{"compound": "Mn3GaN", "space_group": "Pm-3m", "method": "r2SCAN", "transport spin polarisation Pt [%]": 16, "minimum plasma energy ħω_p over all directions [eV]": 4.47, "free-carrier plasma frequency along the direction where it is highest [eV]": 4.47, "resistivity–mean free path product [10⁻¹⁶ Ω m²]": 11.4, "product of bulk resistivity and mean free path along the most favourable axis [10⁻¹⁶ Ω m²]": 11.4, "ρ × λ (worst-case axis) [10⁻¹⁶ Ω m²]": 11.4}